With DFT (r2SCAN), we obtain for InPd2Sr5 in I4/mcm a cell volume per atom of 34 Å3/atom.